DFT results

We ran r2SCAN meta-GGA on V3W4Mo (P4/mmm) and found that its unscreened intraband plasma energy is 7.00 eV, its minimum Drude plasma frequency over polarization directions is 6.63 eV, its lowest plasmon energy is 16.18 eV, its plasmonic quality factor −ε1/ε2 at 633 nm is 0.05, its solar absorptance of an opaque sample is 36 % and its light transmittance τv of a 10 nm layer is 18 %.